Simulation summary

formula & space group & system & theory & remark & result \\
\hline
F4Tl2Zn & I4/mmm, #139 & (001) surface plane, slab thickness = 20.7 Å & HLE16 & - & E_vac − E_CBM 1.76 eV \\
ClHMnO & Cmc21, #36 & Fe_{Mn} center, 1 in every 8 substituted & PBEsol & - & net spin magnetisation per cell 1 μB; maximum site-projected spin moment 4.219 μB \\
As2BaNiZn & I-4m2, #119 & - & PBEsol+DMFT & - & largest local d moment surviving at long times in the paramagnet 0.152 μB; maximum short-time (τ = 0) d-shell moment 1.007 μB; quasiparticle mass enhancement factor m*/m_b 1.350 \\
Al2Co3GaMn3Ta3 & Imm2, #44 & - & r2SCAN & - & polycrystalline shear wave velocity 3.604 km/s; Debye temperature (elastic) 508.8 K \\
La3O3Se & R-3, #148 & neutral V_{Se} center, 28-atom supercell & r²SCAN+D4 & - & net spin magnetisation per cell 0.000 μB; maximum site-projected spin moment 0.029 μB \\
Al2C & P63/mmc, #194 & Zn_{Al} center, 1 in every 36 substituted & r²SCAN+SOC & - & substitutional energy 1.22 eV \\
BaCu6As2 & P4/mmm & Ge substituting for As, 25% Ge & SCAN & - & density of states within about 0.4 eV of the Fermi energy 0.323 states/eV per atom \\
MoNTi & P4/nmm, #129 & W_{Mo} center, 1 in every 8 substituted & r2SCAN & - & density of states within about 0.4 eV of the Fermi energy 0.540 states/eV per atom \\
AuC2SnZr4 & P-6m2, #187 & - & v2-sregTM & - & density of states within about 0.4 eV of the Fermi energy 0.530 states/eV per atom \\
Ge2Ru2Yb & I4/mmm, #139 & neutral V_{Yb} center, 25-atom simulation cell, with respect to the elemental phases & LAK & doubtful: it includes the strain energy of another functional's geometry & defect formation enthalpy ΔH_f 3.45 eV \\
Cl2Lu2Sn & P-3m1, #164 & 2D slab, 1 layer thick & optB88-vdW & - & workfunction 3.56 eV \\
N15OPd8 & P1, #1 & middle dopant pair & GAM & doubtful: it includes the strain energy of another functional's geometry & pair interaction energy (negative = attractive) -0.197 eV \\
MgLaNi2Si2 & C2/m & - & LDA & - & density of states within about 0.4 eV of the Fermi energy 0.590 states/eV per atom \\
HfGeO4 & C2/c & - & TPSS & - & calculated largest eigenvalue gap in the neighborhood of the Fermi level 4.490 eV; calculated E_LUMO − E_HOMO 4.490 eV \\
Hg2MgS4Zn & R3m, #160 & (11-20) surface plane, slab thickness = 10.1 Å & PBEsol & - & E_vac − E_CBM 4.46 eV \\
Ag2H2F5 & Immm & (010) surface, 4.8 Å film & r²SCAN+SOC & - & workfunction 7.38 eV \\
CoGeIrMn & F-43m, #216 & Fe_{Ir} center, 1 in every 8 substituted & PBEsol & - & density of states within about 0.4 eV of the Fermi energy 0.388 states/eV per atom; degree of spin polarisation around E_F 66.63 %; net spin magnetisation per cell 39.01 μB; maximum site-projected spin moment 3.215 μB \\
Mg3MnN3 & Cmcm, #63 & C_{N} center (6-fold site), 1 in every 12 substituted & r2SCAN & - & net spin magnetisation per cell 1 μB; maximum site-projected spin moment 1.715 μB \\
CoPd2 & I4/mmm, #139 & (001) surface plane, slab thickness = 5.5 Å & r2SCAN & - & ⟨d_NN⟩ 2.603 Å; slab thickness between the outermost nuclei 3.528 Å; min. internuclear distance 2.603 Å \\
Li4SSe & P4/mmm, #123 & - & vdW-DF2 & - & electron band mass 0.39 m_e \\
Mg3S5SeZn3 & P1, #1 & - & WC & doubtful: it includes the strain energy of another functional's geometry & ΔH_mix relative to Zn6S5Se (R3) and Mg6S5Se (R3) 9.604 meV per atom \\
Al3CoCu2 & P3m1, #156 & (11-20) surface plane, slab thickness = 6.8 Å & HSE06 & - & density of states within about 0.2 eV of the Fermi energy 0.218 states/eV per atom; maximum site-projected spin moment 1.812 μB \\
CoCsK2O2 & I4/mmm, #139 & Rb_{Cs} center, 1 in every 5 substituted & PBEsol & - & substitutional energy 0.10 eV \\
Al5CoPd4 & P4/mmm, #123 & - & BLYP & - & density of states within about 0.2 eV of the Fermi energy 0.352 states/eV per atom; degree of spin polarisation around E_F -0.12 %; maximum site-projected spin moment 0.463 μB \\